First-principles data

We ran RPBE on rescaled r²SCAN geometries on a freestanding 1.3-nm-thick (0001)-oriented thin film of TaN (P-6m2, no. 187) (9 atomic layers, both faces Ta-terminated, with 6.7 N atoms/nm² adsorbed in an ordered layer on the top face, 300 K, current along [11-20]) (remark: not checked against measurements; a slightly lower magnetic state may exist) and found that its width-normalised Sharvin conductance GSh/W is 7.49 G₀/nm, its area-specific ballistic conductance G_bal/A is 0.443 ×10¹⁵ S/m², its ballistic conductance per area normalized to the bulk value is 10.7 and its conductivity relative to bulk at the same constant relaxation time is 9.49.
We ran PBEsol on rescaled r²SCAN geometries on a free-standing 2.92 nm thick (110) film of PtAl2 (Fm-3m) (14 atomic layers, 300 K, current along [1-10]) (remark: not checked against measurements) and found that its width-normalised ballistic conductance for a chemical potential shift of -0.2 eV is 26.0 G₀/nm, its width-normalised ballistic conductance for a chemical potential shift of -0.1 eV is 26.6 G₀/nm, its width-normalised ballistic conductance for a chemical potential shift of +0.1 eV is 26.2 G₀/nm and its width-normalised ballistic conductance for a chemical potential shift of +0.2 eV is 27.0 G₀/nm.
When a freestanding 1.27-nm-thick (10-10)-oriented thin film of Ti (P6_3/mmc, no. 194) (10 atomic layers, both faces Ti-terminated and cut 0.85 Å above the next layer, 300 K, current along [0001]) is calculated with RPBE on rescaled r²SCAN geometries (remark: not checked against measurements; functionals differ widely on its moments), the width-normalised Sharvin conductance GSh/W is 8.27 G₀/nm, the area-specific ballistic conductance G_bal/A is 0.499 ×10¹⁵ S/m², the ballistic conductance per area normalized to the bulk value is 0.723, the conductivity relative to bulk at the same constant relaxation time is 0.451 and the G↑/(G↑ + G↓) in the ballistic limit (↑ = majority spin) is 59 %.
When a freestanding 0.57-nm-thick (001)-oriented thin film of TaP (I4_1md, no. 109) (4 atomic layers, unlike faces with the top one Ta-terminated, with 9 N atoms/nm² adsorbed in an ordered layer on the top face, 300 K, current along the less conductive in-plane <100> axis) is calculated with RPBE on rescaled r²SCAN geometries (remark: not checked against measurements), the width-normalised ballistic conductance for a chemical potential shift of -0.2 eV is 4.79 G₀/nm, the width-normalised ballistic conductance for a chemical potential shift of -0.1 eV is 5.57 G₀/nm, the width-normalised ballistic conductance for a chemical potential shift of +0.1 eV is 4.25 G₀/nm and the width-normalised ballistic conductance for a chemical potential shift of +0.2 eV is 3.62 G₀/nm.
We ran PBEsol on rescaled r²SCAN geometries on a free-standing 1.27 nm thick (110) film of TiAl (P4/mmm) (indices of the four-atom cell, 9 atomic layers, both faces Al-terminated, 300 K, current along [1-10]) (remark: not checked against measurements; a lower magnetic state may have been missed) and found that its width-normalised Sharvin conductance GSh/W is 11.1 G₀/nm, its area-specific ballistic conductance G_bal/A is 0.681 ×10¹⁵ S/m², its ballistic conductance per area normalized to the bulk value is 0.768 and its conductivity relative to bulk at the same constant relaxation time is 0.658.
We ran RPBE on rescaled r²SCAN geometries on a freestanding 1.84-nm-thick (10-10)-oriented thin film of Cu2Al3 (P-3m1, no. 164) (16 atomic layers, both faces Al-terminated, 300 K, current along [0001]) (remark: not checked against measurements) and found that its width-normalised ballistic conductance for a chemical potential shift of -0.2 eV is 9.00 G₀/nm, its width-normalised ballistic conductance for a chemical potential shift of -0.1 eV is 9.52 G₀/nm, its width-normalised ballistic conductance for a chemical potential shift of +0.1 eV is 8.74 G₀/nm and its width-normalised ballistic conductance for a chemical potential shift of +0.2 eV is 8.71 G₀/nm.
When a freestanding 0.72-nm-thick (10-10)-oriented thin film of Re (P6_3/mmc, no. 194) (6 atomic layers, both faces Re-terminated and cut 0.80 Å above the next layer, 300 K, current along [1-210]) is calculated with DFT-r2SCAN (remark: not checked against measurements), the width-normalised ballistic conductance for a chemical potential shift of -0.2 eV is 14.0 G₀/nm, the width-normalised ballistic conductance for a chemical potential shift of -0.1 eV is 13.1 G₀/nm, the width-normalised ballistic conductance for a chemical potential shift of +0.1 eV is 11.8 G₀/nm and the width-normalised ballistic conductance for a chemical potential shift of +0.2 eV is 11.8 G₀/nm.
When a freestanding 0.65-nm-thick (0001)-oriented thin film of Os (P6_3/mmc, no. 194) (3 atomic layers, with 7.7 H atoms/nm² adsorbed in an ordered layer on the top face, 300 K, current along [1-100]) is calculated with DFT-r2SCAN (remark: not checked against measurements), the width-normalised Sharvin conductance GSh/W is 11.0 G₀/nm, the area-specific ballistic conductance G_bal/A is 1.31 ×10¹⁵ S/m², the ballistic conductance per area normalized to the bulk value is 1.17, the conductivity relative to bulk at the same constant relaxation time is 0.925 and the ballistic conductance normalised by that of the bare film for the same transport direction is 0.906.
We ran RPBE on rescaled r²SCAN geometries on a freestanding 1.22-nm-thick (100)-oriented thin film of PtAl (P2_13, no. 198) (10 atomic layers, both faces Al/Pt-terminated and cut 0.92 Å above the next Al/Pt layer, with 4.2 Cl atoms/nm² adsorbed in an ordered layer on the top face, 300 K, current along the less conductive in-plane <100> axis) (remark: not checked against measurements) and found that its width-normalised Sharvin conductance GSh/W is 4.08 G₀/nm, its area-specific ballistic conductance G_bal/A is 0.256 ×10¹⁵ S/m², its ballistic conductance per area normalized to the bulk value is 1.10, its conductivity relative to bulk at the same constant relaxation time is 1.01 and its ballistic conductance normalised by that of the bare film for the same transport direction is 0.800.
We ran DFT-r2SCAN on a free-standing 1.23 nm thick (100) film of Ni2Si (Pnma) (30 atomic layers, both faces Ni-terminated and cut 0.63 Å above the next Ni layer, 300 K, current along [010]) (remark: not checked against measurements) and found that its width-normalised ballistic conductance for a chemical potential shift of -0.2 eV is 10.6 G₀/nm, its width-normalised ballistic conductance for a chemical potential shift of -0.1 eV is 9.38 G₀/nm, its width-normalised ballistic conductance for a chemical potential shift of +0.1 eV is 6.99 G₀/nm and its width-normalised ballistic conductance for a chemical potential shift of +0.2 eV is 5.95 G₀/nm.
We ran RPBE on rescaled r²SCAN geometries on a freestanding 1.06-nm-thick (110)-oriented thin film of OsAl (Pm-3m, no. 221) (5 atomic layers, 300 K, current along [1-10]) (remark: not checked against measurements) and found that its width-normalised Sharvin conductance GSh/W is 12.3 G₀/nm, its area-specific ballistic conductance G_bal/A is 0.889 ×10¹⁵ S/m², its ballistic conductance per area normalized to the bulk value is 0.667 and its conductivity relative to bulk at the same constant relaxation time is 0.506.
When a freestanding 0.69-nm-thick (100)-oriented thin film of NbAs (I4_1md, no. 109) (4 atomic layers, with 2.4 O atoms/nm² adsorbed in an ordered layer on the top face, 300 K, current along [010]) is calculated with RPBE on rescaled r²SCAN geometries (remark: not checked against measurements; a slightly lower magnetic state may exist), the width-normalised Sharvin conductance GSh/W is 2.64 G₀/nm, the area-specific ballistic conductance G_bal/A is 0.292 ×10¹⁵ S/m², the ballistic conductance per area normalized to the bulk value is 5.47 and the conductivity relative to bulk at the same constant relaxation time is 2.20.
We ran PBEsol on rescaled r²SCAN geometries on a freestanding 1.91-nm-thick (110)-oriented thin film of ZrSi2 (Cmcm, no. 63) (32 atomic layers, both faces Si-terminated and cut 0.37 Å above the next Si layer, 300 K, current along [001]) (remark: not checked against measurements) and found that its width-normalised ballistic conductance for a chemical potential shift of -0.2 eV is 5.25 G₀/nm, its width-normalised ballistic conductance for a chemical potential shift of -0.1 eV is 5.50 G₀/nm, its width-normalised ballistic conductance for a chemical potential shift of +0.1 eV is 5.75 G₀/nm and its width-normalised ballistic conductance for a chemical potential shift of +0.2 eV is 6.07 G₀/nm.
We ran PBEsol on rescaled r²SCAN geometries on a freestanding 1.17-nm-thick (01-11)-oriented thin film of Ta2N (P-3m1, no. 164) (15 atomic layers, both faces Ta-terminated and cut 0.18 Å above the next N layer, 300 K, current along [2-1-10]) (remark: not checked against measurements) and found that its width-normalised Sharvin conductance GSh/W is 9.94 G₀/nm, its area-specific ballistic conductance G_bal/A is 0.661 ×10¹⁵ S/m², its ballistic conductance per area normalized to the bulk value is 0.956 and its conductivity relative to bulk at the same constant relaxation time is 0.661.
We ran RPBE on rescaled PBEsol geometries on a freestanding 1.1-nm-thick (110)-oriented thin film of Co (Fm-3m, no. 225) (9 atomic layers, 300 K, current along [001]) (remark: not checked against measurements; a lower magnetic state may have been missed) and found that its width-normalised Sharvin conductance GSh/W is 19.3 G₀/nm, its area-specific ballistic conductance G_bal/A is 1.32 ×10¹⁵ S/m², its ballistic conductance per area normalized to the bulk value is 0.805, its conductivity relative to bulk at the same constant relaxation time is 0.725 and its G↑/(G↑ + G↓) in the ballistic limit (↑ = majority spin) is 34 %.
We ran PBEsol on rescaled r²SCAN geometries on a freestanding 0.64-nm-thick (010)-oriented thin film of Cu3Al (Pmmn, no. 59) (with the a axis shorter than b, 5 atomic layers, both faces Al/Cu-terminated, 300 K, current along [100]) (remark: not checked against measurements) and found that its width-normalised ballistic conductance for a chemical potential shift of -0.2 eV is 9.23 G₀/nm, its width-normalised ballistic conductance for a chemical potential shift of -0.1 eV is 9.63 G₀/nm, its width-normalised ballistic conductance for a chemical potential shift of +0.1 eV is 8.70 G₀/nm and its width-normalised ballistic conductance for a chemical potential shift of +0.2 eV is 8.28 G₀/nm.
We ran PBEsol on rescaled r²SCAN geometries on a free-standing 1.76 nm thick (0001) film of NbSi2 (P6222) (8 atomic layers, 300 K, current along [11-20]) (remark: not checked against measurements) and found that its width-normalised Sharvin conductance GSh/W is 9.66 G₀/nm, its area-specific ballistic conductance G_bal/A is 0.428 ×10¹⁵ S/m², its ballistic conductance per area normalized to the bulk value is 1.19 and its conductivity relative to bulk at the same constant relaxation time is 0.861.
When a free-standing 3.1 nm thick (110) film of ScAl (Pm-3m) (13 atomic layers, 300 K, current along [1-10]) is calculated with PBEsol on rescaled r²SCAN geometries (remark: not checked against measurements), the width-normalised Sharvin conductance GSh/W is 15.0 G₀/nm, the area-specific ballistic conductance G_bal/A is 0.377 ×10¹⁵ S/m², the ballistic conductance per area normalized to the bulk value is 0.990 and the conductivity relative to bulk at the same constant relaxation time is 0.820.
When a freestanding 0.64-nm-thick (110)-oriented thin film of HfN (Fm-3m, no. 225) (4 atomic layers, 300 K, current along [001]) is calculated with DFT-r2SCAN (remark: not checked against measurements; magnetic here, unlike the bulk, perhaps spuriously; functionals differ widely on its moments), the width-normalised Sharvin conductance GSh/W is 5.90 G₀/nm, the area-specific ballistic conductance G_bal/A is 0.718 ×10¹⁵ S/m², the ballistic conductance per area normalized to the bulk value is 0.670, the conductivity relative to bulk at the same constant relaxation time is 0.419 and the G↑/(G↑ + G↓) in the ballistic limit (↑ = majority spin) is 48 %.
When a free-standing 0.61 nm thick (001) film of PdSi (Pnma) (8 atomic layers, both faces Si-terminated and cut 0.73 Å above the next Pd layer, 300 K, current along [010]) is calculated with DFT-r2SCAN (remark: not checked against measurements), the width-normalised Sharvin conductance GSh/W is 5.66 G₀/nm, the area-specific ballistic conductance G_bal/A is 0.715 ×10¹⁵ S/m², the ballistic conductance per area normalized to the bulk value is 1.46 and the conductivity relative to bulk at the same constant relaxation time is 1.28.
When a free-standing 2.94 nm thick (110) film of MoSi2 (I4/mmm) (13 atomic layers, with 5.6 O atoms/nm² adsorbed in an ordered layer on the top face, 300 K, current along [1-10]) is calculated with RPBE on rescaled r²SCAN geometries (remark: not checked against measurements), the width-normalised Sharvin conductance GSh/W is 7.15 G₀/nm, the area-specific ballistic conductance G_bal/A is 0.186 ×10¹⁵ S/m², the ballistic conductance per area normalized to the bulk value is 1.61, the conductivity relative to bulk at the same constant relaxation time is 1.03 and the ballistic conductance normalised by that of the bare film for the same transport direction is 0.856.
When a freestanding 1.06-nm-thick (100)-oriented thin film of TiN (Fm-3m, no. 225) (5 atomic layers, with 5.6 Cl atoms/nm² adsorbed in an ordered layer on the top face, 300 K, current along [001]) is calculated with DFT-r2SCAN (remark: not checked against measurements), the width-normalised ballistic conductance for a chemical potential shift of -0.2 eV is 12.2 G₀/nm, the width-normalised ballistic conductance for a chemical potential shift of -0.1 eV is 12.6 G₀/nm, the width-normalised ballistic conductance for a chemical potential shift of +0.1 eV is 14.3 G₀/nm and the width-normalised ballistic conductance for a chemical potential shift of +0.2 eV is 14.7 G₀/nm.
When a freestanding 0.21-nm-thick (01-12)-oriented thin film of Pt2Al3 (P-3m1, no. 164) (3 atomic layers, 300 K, current along [2-1-10]) is calculated with DFT-r2SCAN (remark: not checked against measurements), the width-normalised Sharvin conductance GSh/W is 3.65 G₀/nm, the area-specific ballistic conductance G_bal/A is 1.34 ×10¹⁵ S/m², the ballistic conductance per area normalized to the bulk value is 2.77 and the conductivity relative to bulk at the same constant relaxation time is 3.37.
We ran PBEsol on rescaled r²SCAN geometries on a free-standing 1.13 nm thick (11-20) film of MoP (P-6m2) (7 atomic layers, with 5.6 O atoms/nm² adsorbed in an ordered layer on the top face, 300 K, current along [1-100]) (remark: not checked against measurements; functionals differ widely on its moments) and found that its width-normalised Sharvin conductance GSh/W is 3.57 G₀/nm, its area-specific ballistic conductance G_bal/A is 0.246 ×10¹⁵ S/m², its ballistic conductance per area normalized to the bulk value is 0.397 and its conductivity relative to bulk at the same constant relaxation time is 0.153.
When a freestanding 0.73-nm-thick (001)-oriented thin film of HfSi2 (Cmcm, no. 63) (4 atomic layers, 300 K, current along [1-10]) is calculated with DFT-r2SCAN (remark: not checked against measurements), the width-normalised ballistic conductance for a chemical potential shift of -0.2 eV is 4.79 G₀/nm, the width-normalised ballistic conductance for a chemical potential shift of -0.1 eV is 5.05 G₀/nm, the width-normalised ballistic conductance for a chemical potential shift of +0.1 eV is 4.30 G₀/nm and the width-normalised ballistic conductance for a chemical potential shift of +0.2 eV is 3.97 G₀/nm.
We ran PBEsol on rescaled r²SCAN geometries on a freestanding 0.62-nm-thick (110)-oriented thin film of CoSi (P2_13, no. 198) (12 atomic layers, both faces Si-terminated and cut 0.58 Å above the next Co/Si layer, with 3.7 O atoms/nm² adsorbed in an ordered layer on the top face, 300 K, current along [1-10]) (remark: not checked against measurements; functionals differ widely on its moments) and found that its width-normalised Sharvin conductance GSh/W is 2.86 G₀/nm, its area-specific ballistic conductance G_bal/A is 0.357 ×10¹⁵ S/m², its ballistic conductance per area normalized to the bulk value is 4.70, its conductivity relative to bulk at the same constant relaxation time is 4.17, its G↑/(G↑ + G↓) in the ballistic limit (↑ = majority spin) is 57 % and its ballistic conductance normalised by that of the bare film for the same transport direction is 0.907.
When a free-standing 1.75 nm thick (0001) film of TaSi2 (P6222) (8 atomic layers, 300 K, current along [10-10]) is calculated with RPBE on rescaled r²SCAN geometries (remark: not checked against measurements), the width-normalised ballistic conductance for a chemical potential shift of -0.2 eV is 8.56 G₀/nm, the width-normalised ballistic conductance for a chemical potential shift of -0.1 eV is 9.99 G₀/nm, the width-normalised ballistic conductance for a chemical potential shift of +0.1 eV is 10.4 G₀/nm and the width-normalised ballistic conductance for a chemical potential shift of +0.2 eV is 10.2 G₀/nm.
When a freestanding 1.73-nm-thick (111)-oriented thin film of AuAl2 (Fm-3m, no. 225) (15 atomic layers, both faces Al-terminated and cut 0.87 Å above the next Au layer, 300 K, current along [10-1]) is calculated with RPBE on rescaled r²SCAN geometries (remark: not checked against measurements), the width-normalised ballistic conductance for a chemical potential shift of -0.2 eV is 13.3 G₀/nm, the width-normalised ballistic conductance for a chemical potential shift of -0.1 eV is 14.1 G₀/nm, the width-normalised ballistic conductance for a chemical potential shift of +0.1 eV is 13.8 G₀/nm and the width-normalised ballistic conductance for a chemical potential shift of +0.2 eV is 12.8 G₀/nm.
When a freestanding 3.95-nm-thick (110)-oriented thin film of OsSi (Pm-3m, no. 221) (19 atomic layers, 300 K, current along [001]) is calculated with PBEsol + non-self-consistent spin-orbit coupling on rescaled r²SCAN geometries (remark: not checked against measurements), the width-normalised Sharvin conductance GSh/W is 19.8 G₀/nm, the area-specific ballistic conductance G_bal/A is 0.388 ×10¹⁵ S/m², the ballistic conductance per area normalized to the bulk value is 1.09 and the conductivity relative to bulk at the same constant relaxation time is 0.752.
When a free-standing 1.13 nm thick (111) film of Pt (Fm-3m) (5 atomic layers, with 7.5 H atoms/nm² adsorbed in an ordered layer on the top face, 300 K, current along [1-21]) is calculated with PBEsol + non-self-consistent spin-orbit coupling (remark: not checked against measurements), the width-normalised ballistic conductance for a chemical potential shift of -0.2 eV is 21.0 G₀/nm, the width-normalised ballistic conductance for a chemical potential shift of -0.1 eV is 22.4 G₀/nm, the width-normalised ballistic conductance for a chemical potential shift of +0.1 eV is 17.3 G₀/nm and the width-normalised ballistic conductance for a chemical potential shift of +0.2 eV is 16.1 G₀/nm.
We ran RPBE on rescaled r²SCAN geometries on a freestanding 3.11-nm-thick (110)-oriented thin film of CuAl2 (I4/mcm, no. 140) (29 atomic layers, both faces Al-terminated and cut 1.35 Å above the next Al layer, with 4.9 H atoms/nm² adsorbed in an ordered layer on the top face, 300 K, current along [1-1-1]) (remark: not checked against measurements) and found that its width-normalised Sharvin conductance GSh/W is 28.0 G₀/nm, its area-specific ballistic conductance G_bal/A is 0.685 ×10¹⁵ S/m², its ballistic conductance per area normalized to the bulk value is 0.705, its conductivity relative to bulk at the same constant relaxation time is 0.530 and its ballistic conductance normalised by that of the bare film for the same transport direction is 0.854.
When a freestanding 1.14-nm-thick (100)-oriented thin film of Rh (Fm-3m, no. 225) (6 atomic layers, with 6.9 Cl atoms/nm² adsorbed in an ordered layer on the top face, 300 K, current along [011]) is calculated with DFT-r2SCAN (remark: not checked against measurements; magnetic here, unlike the bulk, perhaps spuriously; functionals differ widely on its moments), the width-normalised Sharvin conductance GSh/W is 18.8 G₀/nm, the area-specific ballistic conductance G_bal/A is 1.28 ×10¹⁵ S/m², the ballistic conductance per area normalized to the bulk value is 0.552, the conductivity relative to bulk at the same constant relaxation time is 0.372, the G↑/(G↑ + G↓) in the ballistic limit (↑ = majority spin) is 53 % and the ballistic conductance normalised by that of the bare film for the same transport direction is 0.693.